{"compound": "surface reaction BHOC(CF3)(CHC(CF3)(O))(ads) → hfac(ads) + BH(ads) on Ir(111)", "system": "hfac: hexafluoroacetylacetonate", "method": "harmonic transition-state theory on optB88-vdW//rev-vdW-DF2", "remark": "the same calculation in rev-vdW-DF2 missed its lab check on barriers", "log10 of the forward rate constant in s⁻¹ (200 °C)": 2.7, "log10 of the forward rate constant in s⁻¹ (300 °C)": 4.4, "log10 of the forward rate constant in s⁻¹ (400 °C)": 5.6, "log10 of the backward rate constant in s⁻¹ (300 °C, per site at unit coverages)": 5.8}
{"compound": "Ru(cyclo-C(CHCH3)CHCHCHCH)* → Ru* + cyclo-C(CHCH3)CHCHCHCH* on Ru(0001)", "method": "harmonic transition-state theory on optB88-vdW//rev-vdW-DF2", "remark": "the same calculation in rev-vdW-DF2 missed its lab check on barriers; the barrier may be too low, as DFT didn't follow the whole path", "log10 of the forward rate constant in s⁻¹ (200 °C)": 8.1, "log10 of the forward rate constant in s⁻¹ (300 °C)": 8.9, "log10 of the forward rate constant in s⁻¹ (400 °C)": 9.6, "log10 of the backward rate constant in s⁻¹ (300 °C, per site at unit coverages)": 4.5}
{"compound": "bond-breaking step MoOF4* → MoF4* + O* on oxygen-precovered molybdenum (110), 8.0 O nm⁻²", "system": "1.12 nm² surface supercell", "method": "harmonic transition-state theory on r2SCAN+rVV10//rev-vdW-DF2", "remark": "the same calculation in rev-vdW-DF2 missed its lab check on clean surfaces' barriers; the layer rearranges into a higher form than its reference, and a lower one may exist", "log10 of the forward rate constant in s⁻¹ (200 °C)": 12.3, "log10 of the forward rate constant in s⁻¹ (300 °C)": 12.3, "log10 of the forward rate constant in s⁻¹ (400 °C)": 12.4, "log10 of the backward rate constant in s⁻¹ (300 °C, per site at unit coverages)": 5.8, "log10 of the reaction probability per collision from the gas (300 °C, if the layer doesn't block it)": 0.0}
{"compound": "the reaction CH3CH2CH2CH3* → CH3CH2CH2CH2* + H* on Al-terminated γ-TiAl(110)", "method": "harmonic transition-state theory on optB88-vdW//rev-vdW-DF2", "remark": "the same calculation in rev-vdW-DF2 missed its lab check on barriers", "log10 of the forward rate constant in s⁻¹ (200 °C)": -3.3, "log10 of the forward rate constant in s⁻¹ (300 °C)": -0.7, "log10 of the forward rate constant in s⁻¹ (400 °C)": 1.2, "log10 of the reaction probability per collision from the gas (300 °C)": -12.7}
{"compound": "the reaction SiFI2* → SiI2* + F* on Si-terminated tetragonal MoSi2(112)", "method": "harmonic transition-state theory on RPBE//rev-vdW-DF2", "remark": "only an estimate, as no saddle converged", "log10 of the forward rate constant in s⁻¹ (200 °C)": 7.0, "log10 of the forward rate constant in s⁻¹ (300 °C)": 8.0, "log10 of the forward rate constant in s⁻¹ (400 °C)": 8.7}
{"compound": "the reaction H2O2* + Cl* → OOH* + HCl* on Rh(111)", "method": "harmonic transition-state theory on rev-vdW-DF2", "remark": "this method missed its lab check on barriers; only an estimate, as no saddle converged", "log10 of the forward rate constant in s⁻¹ (200 °C, per site at unit coverages)": 2.0, "log10 of the forward rate constant in s⁻¹ (300 °C, per site at unit coverages)": 4.1, "log10 of the forward rate constant in s⁻¹ (400 °C, per site at unit coverages)": 5.6}
{"compound": "the reaction Al(C2H5)(EtCp)* → Al(EtCp)* + C2H5* on Al/Co-terminated CoAl(110)", "method": "harmonic transition-state theory on rev-vdW-DF2", "remark": "this method missed its lab check on barriers; the program warned about an electronic state", "log10 of the forward rate constant in s⁻¹ (200 °C)": -1.4, "log10 of the forward rate constant in s⁻¹ (300 °C)": 0.8, "log10 of the forward rate constant in s⁻¹ (400 °C)": 2.4}
{"compound": "dissociation of adsorbed RuF4 into adsorbed RuF3 and F on the I-covered, Al-terminated RuAl(100) surface (4.7 I nm⁻²)", "system": "1.07 nm² surface supercell", "method": "harmonic transition-state theory on optB88-vdW//rev-vdW-DF2", "remark": "the same calculation in rev-vdW-DF2 missed its lab check on clean surfaces' barriers; the layer rearranges into a higher form than its reference, and a lower one may exist", "log10 of the forward rate constant in s⁻¹ (200 °C)": 5.0, "log10 of the forward rate constant in s⁻¹ (300 °C)": 6.4, "log10 of the forward rate constant in s⁻¹ (400 °C)": 7.4, "log10 of the backward rate constant in s⁻¹ (300 °C, per site at unit coverages)": -1.8}